PBE+rVV10L run on sodium chloride, film, in (110) orientation,, t ≈ 8 Å, outermost Na atoms replaced with Ag finished: IP = 6.62 eV
vdW-DF2 run on arsenic triselenide, substitutional sulfur impurity at the selenium site (site 3 of 3) in a sheet, substituted fraction x = 1/18 finished: IP = 5.37 eV